Crystal; Case; Theory; Remark; Result
amorphous Ga-Zn oxide (Ga:Zn = 5:1); "Ga atom (bonded to 4 O; 3.15 Å from the defect) at an O vacancy holding one H (charge +1; as H on metal; the missing O was bonded to 3 Ga; nearest metals Ga at 1.6 Å, Ga at 1.9 Å, Ga at 2.3 Å, Ga at 3.2 Å and Ga at 3.6 Å)"; HSE06 on r2SCAN geometries; "such values missed their lab check; a learned potential made the glass; includes a lasting rearrangement of the glass"; ⁷¹Ga QCC (C_Q) -15.1 MHz
amorphous In-Ga oxide (In:Ga = 1:2); "Ga atom (with a share of the trapped electrons; neighbours O at 1.88, 1.88 and 1.93 Å; nearest metal Ga at 2.78 Å; 1.5 Å from the defect) at an O vacancy (charge 0; the missing O was bonded to 2 In and 2 Ga; nearest metals Ga at 1.5 Å, In at 1.8 Å, In at 2.2 Å, Ga at 2.5 Å and Ga at 3.7 Å)"; HSE06 on r2SCAN geometries; "such values missed their lab check; a learned potential made the glass"; "⁷¹Ga QCC (C_Q) 23.5 MHz; asymmetry parameter η of the electric field gradient tensor 0.39"
amorphous Ga-Zn oxide (Ga:Zn = 2:1); "Ga atom (neighbours O at 1.86, 1.88 and 1.94 Å; H at 1.56 Å; nearest metal Ga at 3.13 Å; 1.56 Å from the defect) at an O vacancy holding one H (charge -1; as H on metal; the missing O was bonded to 3 Ga; nearest metals Ga at 1.5 Å, Ga at 1.7 Å, Ga at 2.1 Å, Zn at 3.6 Å and Ga at 3.6 Å)"; LAK on r2SCAN geometries; "such values missed their lab check; a learned potential made the glass; metals trap two of the electrons"; "⁷¹Ga QCC (C_Q) 29.2 MHz; asymmetry parameter η of the electric field gradient tensor 0.87"
a-InGaZnO (In:Ga:Zn = 2:3:1); "Ga atom (bonded to 4 O; 3.89 Å from the defect) at an O vacancy (charge +2; the missing O was bonded to 2 In, 1 Ga and 1 Zn; nearest metals In at 2.3 Å, Zn at 2.3 Å, In at 2.9 Å, Ga at 2.9 Å and Ga at 3.4 Å)"; r²SCAN; "such values missed their lab check; a learned potential made the glass"; "⁷¹Ga QCC (C_Q) -16.6 MHz; asymmetry parameter η of the electric field gradient tensor 0.26"
amorphous-phase Ga2O3; "Ga atom (bonded to 4 O; to 5 O without the defect; 2.76 Å from the defect) at interstitial H (charge +1; as a hydroxyl; nearest metals Ga at 2.5 Å, Ga at 2.5 Å, Ga at 2.6 Å, Ga at 2.8 Å and Ga at 2.8 Å)"; r²SCAN; "such values missed their lab check; a learned potential made the glass"; "⁷¹Ga QCC (C_Q) 19.0 MHz; asymmetry parameter η of the electric field gradient tensor 0.86"
a-InGaZnO (In:Ga:Zn = 3:2:1); "Ga atom (bonded to 4 O; 3.30 Å from the defect) at interstitial H (charge -1; as a hydroxyl; nearest metals Ga at 2.6 Å, Ga at 2.6 Å, In at 2.6 Å, Ga at 2.6 Å and In at 2.7 Å)"; r²SCAN; "such values missed their lab check; a learned potential made the glass; it may ionize in a larger cell; metals trap two of the electrons, and in HSE06 such forms are almost never as stable as charge +1"; "⁷¹Ga QCC (C_Q) -19.5 MHz; asymmetry parameter η of the electric field gradient tensor 0.80"
amorphous gallium-zinc oxide (1:1 Ga:Zn); Ga atom (bonded to 4 O at 1.83 to 1.89 Å), defect-free, quenched sample 5; r2SCAN with semicore states; "such values missed their lab check; a learned potential made the glass"; ⁷¹Ga QCC (C_Q) 24.6 MHz
a-InGaZnO (In:Ga:Zn = 1:3:6); "Ga atom (bonded to 4 O; 3.77 Å from the defect) at an O vacancy with one H 2.9 Å away (charge -1; as H on metal; the missing O was bonded to 1 Ga and 2 Zn; the metals nearest to the vacant site are Ga at 1.5 Å, Zn at 1.7 Å, Zn at 1.8 Å, Zn at 2.7 Å and Ga at 3.3 Å)"; HSE06 on r2SCAN geometries; "such values missed their lab check; a learned potential made the glass; metals trap two of the electrons, and in HSE06 such forms are almost never as stable as charge +1"; ⁷¹Ga QCC (C_Q) -19.1 MHz
amorphous In-Ga-Zn oxide (In:Ga:Zn = 1:2:1); "Ga atom (bonded to 4 O; to 5 O without the defect; 2.38 Å from the defect) at interstitial H (charge +1; as a hydroxyl; nearest metals Zn at 2.4 Å, Ga at 2.4 Å, In at 2.6 Å, In at 2.6 Å and In at 2.7 Å)"; LAK on r2SCAN geometries; "such values missed their lab check; a learned potential made the glass"; ⁷¹Ga QCC (C_Q) 16.3 MHz
amorphous indium-gallium oxide (1:5 In:Ga); "Ga atom (bonded to 4 O; 3.06 Å from the defect) at an O vacancy holding one H (charge -1; as H on metal; the missing O was bonded to 1 In and 2 Ga; nearest metals Ga at 1.7 Å, In at 1.8 Å, Ga at 2.2 Å, Ga at 3.2 Å and Ga at 3.3 Å)"; HSE06 on r2SCAN geometries; "such values missed their lab check; a learned potential made the glass; metals trap two of the electrons, and in HSE06 such forms are almost never as stable as charge +1"; ⁷¹Ga QCC (C_Q) -8.6 MHz
amorphous In-Ga oxide (In:Ga = 2:1); Ga atom (bonded to 5 O at 1.84 to 2.22 Å), defect-free, quenched sample 6; LAK on r2SCAN geometries; "such values missed their lab check; a learned potential made the glass"; ⁷¹Ga QCC (C_Q) -25.5 MHz
amorphous In-Ga-Zn oxide (In:Ga:Zn = 1:1:2); "Ga atom (bonded to 4 O; 3.18 Å from the defect) at an O vacancy holding one H (charge -1; as H on metal; the missing O was bonded to 1 In, 1 Ga and 1 Zn; nearest metals Ga at 1.7 Å, In at 2.2 Å, Zn at 2.4 Å, Zn at 3.1 Å and Zn at 3.2 Å)"; r²SCAN; "such values missed their lab check; a learned potential made the glass; it may ionize in a larger cell; metals trap two of the electrons, and in HSE06 such forms are almost never as stable as charge +1"; "⁷¹Ga QCC (C_Q) -15.1 MHz; asymmetry parameter η of the electric field gradient tensor 0.65"
amorphous Ga-Zn oxide (Ga:Zn = 1:2); "Ga atom (bonded to 4 O; 3.21 Å from the defect) at an O vacancy holding two H (charge 0; as two H on metals; the missing O was bonded to 1 Ga and 3 Zn; nearest metals Zn at 2.0 Å, Ga at 2.2 Å, Zn at 2.3 Å, Zn at 2.3 Å and Ga at 3.3 Å)"; HSE06 on r2SCAN geometries; "such values missed their lab check; a learned potential made the glass"; ⁷¹Ga QCC (C_Q) -3.2 MHz
amorphous indium-gallium oxide (3:1 In:Ga); "Ga atom (bonded to 6 O; 2.41 Å from the defect) at two interstitial H from a split H2 (charge 0; as one H on metal and a hydroxyl; the metals nearest to either H are In at 1.9 Å, In at 2.4 Å, Ga at 2.4 Å, In at 2.5 Å and In at 2.9 Å)"; LAK on r2SCAN geometries; "such values missed their lab check; a learned potential made the glass; the sign means little, as η is near 1"; ⁷¹Ga QCC (C_Q) 12.2 MHz
a-InGaZnO (In:Ga:Zn = 1:4:1); "Ga atom (bonded to 4 O; 2.64 Å from the defect) at an O vacancy (charge +2; the missing O was bonded to 2 Ga and 1 Zn; nearest metals Ga at 2.3 Å, Zn at 2.4 Å, Ga at 2.6 Å, Ga at 3.5 Å and Ga at 3.6 Å)"; r²SCAN; "such values missed their lab check; a learned potential made the glass"; "⁷¹Ga QCC (C_Q) 23.6 MHz; asymmetry parameter η of the electric field gradient tensor 0.77"
a-InGaZnO (In:Ga:Zn = 5:1:6); "Ga atom (with a share of the trapped electrons; neighbours O at 1.88, 1.91, 2.04 and 2.12 Å; nearest metal In at 2.75 Å; 2.75 Å from the defect) at interstitial H (charge -1; as a hydroxyl; nearest metals Zn at 2.4 Å, Zn at 2.4 Å, Zn at 2.4 Å, Ga at 2.6 Å and In at 2.7 Å)"; HSE06 on r2SCAN geometries; "such values missed their lab check; a learned potential made the glass; it may ionize in a larger cell; metals trap two of the electrons, and in HSE06 such forms are almost never as stable as charge +1; includes a lasting rearrangement of the glass"; "⁷¹Ga QCC (C_Q) 11.9 MHz; asymmetry parameter η of the electric field gradient tensor 0.68"
amorphous gallium-zinc oxide (1:5 Ga:Zn); "Ga atom (with a share of the trapped electrons; neighbours O at 1.88, 1.90 and 1.91 Å; nearest metal Ga at 2.55 Å; 1.47 Å from the defect) at an O vacancy (charge 0; the missing O was bonded to 2 Ga and 1 Zn; nearest metals Ga at 1.5 Å, Ga at 1.5 Å, Zn at 2.1 Å, Zn at 3.0 Å and Zn at 3.4 Å)"; r²SCAN; "such values missed their lab check; a learned potential made the glass"; "⁷¹Ga QCC (C_Q) -13.6 MHz; asymmetry parameter η of the electric field gradient tensor 0.78"
a-InGaZnO (In:Ga:Zn = 1:3:2); "Ga atom (bonded to 4 O; 3.37 Å from the defect) at an O vacancy with one H 3.9 Å away (charge -1; as H on metal; the missing O was bonded to 1 Ga and 3 Zn; the metals nearest to the vacant site are Ga at 1.6 Å, Zn at 1.6 Å, Ga at 2.0 Å, Ga at 3.2 Å and Ga at 3.3 Å)"; LAK on r2SCAN geometries; "such values missed their lab check; a learned potential made the glass; it may ionize in a larger cell; metals trap two of the electrons, and in HSE06 such forms are almost never as stable as charge +1"; ⁷¹Ga QCC (C_Q) -11.8 MHz
amorphous In-Ga-Zn oxide (In:Ga:Zn = 4:2:3); "Ga atom (bonded to 4 O; 3.40 Å from the defect) at an O vacancy (charge 0; the missing O was bonded to 2 In and 2 Zn; nearest metals Zn at 1.8 Å, In at 1.9 Å, Zn at 2.1 Å, In at 2.4 Å and Ga at 3.4 Å)"; LAK on r2SCAN geometries; "such values missed their lab check; a learned potential made the glass"; ⁷¹Ga QCC (C_Q) 15.3 MHz